DFT results

Sr3TiRuO7 in I4mm, (101) surface, ending in half a plane of O over RuO, O and Sr and, on the other side, ending in half a plane of O over TiO, O and Sr by DFT-r2SCAN => avg. surface energy γs 1.25 J/m^2, average isotropic surface stress (positive = tensile) 0.9 N/m
zirconium antimonide ZrSb₂ in Pnnm, no. 58, (010)-oriented surface, terminated by Sb over Sb and Zr and, on the other side, terminated by Sb over Sb and 2 Zr by DFT-r2SCAN => avg. surface energy γs 0.91 J/m^2, average isotropic surface stress (positive = tensile) 1.4 N/m
MgRh2SnO6 in R3, (10-11) surface, ending in half a plane of O over Mg, O and O and, on the other side, ending in half a plane of O over Rh, O, O and Sn by DFT-r2SCAN => avg. surface energy γs 2.19 J/m^2, average isotropic surface stress (positive = tensile) -0.7 N/m
EuTl3 in Pm-3m, (100) surface, ending in EuTl over 2 Tl and, on the other side, ending in 2 Tl over EuTl by DFT-r2SCAN => avg. surface energy γs 0.59 J/m^2, average isotropic surface stress (positive = tensile) 0.7 N/m
AlTi7N8 in Fm-3m, (111) surface, ending in half a plane of Ti over 4 N by DFT-r2SCAN => avg. surface energy γs 3.37 J/m^2, average isotropic surface stress (positive = tensile) -0.2 N/m
Mn₅Fe₃ intermetallic in Cmmm, no. 65, (010)-oriented surface, terminated by 4 Mn over MnFe₃ and, on the other side, terminated by MnFe₃ over 4 Mn by DFT-r2SCAN => avg. surface energy γs 2.21 J/m^2, average isotropic surface stress (positive = tensile) -0.2 N/m
BaAgZn intermetallic in P6̄m2, no. 187, (0001)-oriented surface, terminated by Ba over AgZn and, on the other side, terminated by AgZn over Ba by DFT-r2SCAN => avg. surface energy γs 0.63 J/m^2, average isotropic surface stress (positive = tensile) 0.2 N/m
CaAgAs in P-62m, (11-21) surface, ending in AgAs over Ca and, on the other side, ending in 2 As over 2 Ca by DFT-r2SCAN => avg. surface energy γs 0.83 J/m^2, average isotropic surface stress (positive = tensile) 0.6 N/m
La3Ir2 in R-3, (0001) surface, ending in 3 La over 3 Ir and, on the other side, ending in La over 3 La by DFT-r2SCAN => avg. surface energy γs 0.88 J/m^2, average isotropic surface stress (positive = tensile) 1.1 N/m
ThIrAl intermetallic in P6̄2m, no. 189, (0001)-oriented surface, terminated by Ir₂Al₃ over Th₃Ir and, on the other side, terminated by Th₃Ir over Ir₂Al₃ by DFT-r2SCAN => avg. surface energy γs 1.86 J/m^2, average isotropic surface stress (positive = tensile) 1.1 N/m
TiCoNiIr intermetallic in Pmmm, no. 47, (001)-oriented surface, terminated by CoNi over TiIr and, on the other side, terminated by TiIr over CoNi by DFT-r2SCAN => avg. surface energy γs 2.72 J/m^2, average isotropic surface stress (positive = tensile) 3.1 N/m
hafnium cobalt phosphide Hf₄CoP in P4/mcc, no. 124, (100)-oriented surface, terminated by P over Hf and, on the other side, terminated by Hf over Hf and Co by DFT-r2SCAN => avg. surface energy γs 1.97 J/m^2, average isotropic surface stress (positive = tensile) 0.7 N/m
AgInSbS4 in Imma, (103) surface, ending in 2 S (out of 3 S) over S and, on the other side, ending in S (out of 3 S) over Sb by DFT-r2SCAN => avg. surface energy γs 0.26 J/m^2, average isotropic surface stress (positive = tensile) -0.2 N/m
CaPt2Si2 in P4/nmm, (101) surface, ending in 2 Ca over PtSi and, on the other side, ending in PtSi over PtSi and PtSi by DFT-r2SCAN => avg. surface energy γs 1.21 J/m^2, average isotropic surface stress (positive = tensile) 1.2 N/m
Zn2Ge2AsP3 in C2, (100) surface, ending in half a plane of AsP over ZnGe by DFT-r2SCAN => avg. surface energy γs 0.91 J/m^2, unoccupied surface-state depth (Ec − Ess) 0.64 eV, average isotropic surface stress (positive = tensile) 1.2 N/m
(011̄) Al₁₁O₁₅N surface in P1, no. 1, terminated by Al over 2 Al and 8 O and, on the other side, terminated by Al over 2 Al and O₇N by DFT-r2SCAN => avg. surface energy γs 1.87 J/m^2, average isotropic surface stress (positive = tensile) -1.6 N/m
barium arsenide Ba₃As₄ in Fdd2, no. 43, (101)-oriented surface, terminated by 2 As over 3 Ba by r2SCAN+rVV10 => avg. surface energy γs 0.69 J/m^2, average isotropic surface stress (positive = tensile) 0.5 N/m
copper tin oxide Cu₃SnO₄ in Cm, no. 8, (110)-oriented surface, terminated by a half-occupied layer of Cu over O by DFT-r2SCAN => avg. surface energy γs 0.48 J/m^2, average isotropic surface stress (positive = tensile) 0.0 N/m
(101̄1) Ba₇Zr(BO₃)₆ surface in R3̄, no. 148, terminated by Ba over 2 O and, on the other side, terminated by BO over O by DFT-r2SCAN => avg. surface energy γs 0.76 J/m^2, energy of occupied surface states above the valence band maximum 0.52 eV, average isotropic surface stress (positive = tensile) 0.2 N/m
hafnium copper silicide Hf₃Cu₄Si₂ in P6̄2m, no. 189, (0001)-oriented surface, terminated by Hf₃Cu over Cu₃Si₂ and, on the other side, terminated by Cu₃Si₂ over Hf₃Cu by DFT-r2SCAN => avg. surface energy γs 2.45 J/m^2, average isotropic surface stress (positive = tensile) 1.6 N/m
(111) Heusler Ni₂TiGa surface, terminated by Ti over Ni and, on the other side, terminated by Ni over Ga by DFT-r2SCAN => avg. surface energy γs 2.17 J/m^2, average isotropic surface stress (positive = tensile) 2.5 N/m
Nb₃In intermetallic in Pm3̄n, no. 223, (110)-oriented surface, terminated by In over Nb and, on the other side, terminated by Nb over Nb and Nb by DFT-r2SCAN => avg. surface energy γs 2.13 J/m^2, average isotropic surface stress (positive = tensile) 3.3 N/m
(011̄5) ZrNb₃(PO₄)₆ surface in R3, no. 146, terminated by O over O and ZrO and, on the other side, terminated by PO over 2 O by DFT-r2SCAN => avg. surface energy γs 1.08 J/m^2, average isotropic surface stress (positive = tensile) 0.7 N/m
ZrCr₂ intermetallic in I4₁/amd, no. 141, (101)-oriented surface, terminated by 3 Cr over Zr and, on the other side, terminated by Zr over Cr by DFT-r2SCAN => avg. surface energy γs 2.03 J/m^2, average isotropic surface stress (positive = tensile) 0.0 N/m